DFT results

Compound  System  Method  Remark  Computed thin-slab bandgap (before the etch step, surface states included) [eV]  Highest occupied orbital energy of the initial slab on the absolute vacuum scale [eV]  pre-reaction lowest unoccupied energy level of the slab with respect to vacuum [eV]  Computed thin-slab band gap including surface states at the transition state [eV]  Computed bandgap of the thin slab with surface states in the adsorbed-product configuration [eV]
Si(110) surface with each topmost Si atom bonded to one H atom  etch step (*Si)(*SiH)2Si(CH3) + HCl(g) → (*Si)(*SiH)SiCl(CH3) + *SiH2 (HCl breaking the Si-Si chain bond), 1.25 nm² cell  HSE06-D3(BJ)//r²SCAN+rVV10  its k-points omit Γ, so the gap may be too wide  2.51  -5.43  -2.92  2.41  2.27